{"formula": "amorphous HfO2 with 6.7 OH per nm², carrying the product of Ru(tmm)(CO)3 → Ru(tmm)(CO)2* + CO", "case": "reaction Ru(tmm)(CO)2* + H2 → RuH(CO)2(tmm·H)* (and then RuC6H8O2 leaves to the gas), 1.19 nm² cell, gas at 10 Pa", "xc": "transition-state theory on ωB97M-V//r²SCAN+rVV10", "remark": "not checked against measurements; one patch of a glass that a learned potential made", "log10 of the first-order rate constant for reaction of the adsorbed species, in s⁻¹, at 250 °C": 5.1}